Computed values

With r2SCAN molecular dynamics, we obtain for one impact of a neutral 50 eV Ar atom on Mo(110)-(2×1)-O, 0.5 ML O in threefold hollow sites (normal-incidence trajectory aimed 0.1 Å off the highest atom (O), 0.10 Å from O at height 1.1 Å above the top and 1.65 Å from top-level Mo, slab at 0 K, depths from the highest host atom, positive downward) (remark: one trajectory, not a mean) a nearest-neighbor distance d_NN of the projectile at 0.8 fs of 3.32 angstrom, a nearest-neighbor distance d_NN of the projectile at 5 fs of 2.67 angstrom, a nearest-neighbor distance d_NN of the projectile at 9.2 fs of 2.04 angstrom, a nearest-neighbor distance d_NN of the projectile at 13.6 fs of 1.47 angstrom, a nearest-neighbor distance d_NN of the projectile at 17.7 fs of 1.21 angstrom and a nearest-neighbor distance d_NN of the projectile at 20 fs of 1.27 angstrom.
Calculations on one impact of a neutral 8 eV He atom on clean (100) surface of tungsten (normally incident, aimed 1.29 Å from one top-layer W atom and 1.64 Å from another, substrate temperature 0 K, depths relative to the highest substrate atom, negative above it) with r2SCAN molecular dynamics (remark: one trajectory, not a mean) yield a nearest-neighbor distance d_NN of the projectile at 0.7 fs of 3.52 angstrom, a nearest-neighbor distance d_NN of the projectile at 4 fs of 2.92 angstrom, a nearest-neighbor distance d_NN of the projectile at 7.4 fs of 2.36 angstrom, a nearest-neighbor distance d_NN of the projectile at 10.9 fs of 1.85 angstrom, a nearest-neighbor distance d_NN of the projectile at 14.9 fs of 1.49 angstrom and a nearest-neighbor distance d_NN of the projectile at 20.6 fs of 1.55 angstrom.
Calculations on one impact of a neutral 25 eV F atom on dimerized Si(100) (2×1) with a single F chemisorbed on every dimer atom (normal incidence, impact parameter 1.31 Å to Si (2.5 Å below the top) and 0.63 Å to another Si (3.9 Å below the top), slab at 0 K, depths below the host's highest atom, negative above it) with r2SCAN molecular dynamics (remark: one trajectory, not a mean) yield a nearest-neighbor distance d_NN of the projectile at 23.9 fs of 2.48 angstrom, a nearest-neighbor distance d_NN of the projectile at 27.7 fs of 1.98 angstrom, a nearest-neighbor distance d_NN of the projectile at 41.4 fs of 1.12 angstrom, a nearest-neighbor distance d_NN of the projectile at 58.6 fs of 2.00 angstrom, a nearest-neighbor distance d_NN of the projectile at 213.6 fs of 2.01 angstrom and a nearest-neighbor distance d_NN of the projectile at 344.8 fs of 1.50 angstrom.
With r2SCAN molecular dynamics, we obtain for one impact of a neutral 50 eV Ar atom on chlorinated monoclinic HfO2(-111) with 2.3 terminal and 6.9 bridging Cl per nm² (incident along the normal, aimed at a point 0.1 Å from the highest Hf atom, on a line that passes 0.10 Å from Hf at the top and 1.27 Å from O 1.5 Å below the top, slab at 0 K, depths below the host's highest atom, negative above it) (remark: one trajectory, not a mean) a nearest-neighbor distance d_NN of the projectile at 26 fs of 1.41 angstrom, a nearest-neighbor distance d_NN of the projectile at 33.8 fs of 2.18 angstrom, a nearest-neighbor distance d_NN of the projectile at 40.7 fs of 2.46 angstrom, a nearest-neighbor distance d_NN of the projectile at 47.4 fs of 2.85 angstrom, a nearest-neighbor distance d_NN of the projectile at 60.6 fs of 3.68 angstrom and a nearest-neighbor distance d_NN of the projectile at 67.1 fs of 4.00 angstrom.